First-principles data

| compound | space group | method | resistivity ρ at 300 K [μΩ-cm] | experiment |
|---|---|---|---|---|
| hcp magnesium | - | r2SCAN | 4.2 | resistivity = 4.45 μΩ cm (hcp, polycrystal, 293 K) |
| orthorhombic CuIrHf | Cmcm, orthorhombic | r2SCAN | 23.3 | - |